{"compound": "a free-standing (100) film of 6 cation layers cut from polar orthorhombic (Pca21) HfO2", "system": "polar axis c, 1×2 cell, bare, doped with 1 Si for Hf per 51 Å² cell, dopants in the outermost cation layer", "method": "r2SCAN+rVV10", "remark": "this method missed its lab check; the doped film is only metastable; includes the doped film's leaving its phase with the dopants in the middle", "segregation energy E_seg with respect to the middle of the film (negative values favor segregation) [eV per Si]": -0.527}
{"compound": "free-standing (001) slab of polar orthorhombic (Pca21) ZrO2 with 6 cation layers", "system": "polar axis c, 1×2 cell, with 2 × (OH⁻ added on the positive face and H⁺ added on the negative face), doped with 1 Si for Zr per 53 Å² cell, dopants in the outermost cation layer at the polarization's negative face", "method": "one-shot HSE06 on r2SCAN+rVV10 orbitals and geometries", "remark": "the same calculation in r2SCAN+rVV10 missed its lab check", "segregation energy E_seg with respect to the middle of the film (negative values favor segregation) [eV per Si]": -2.054}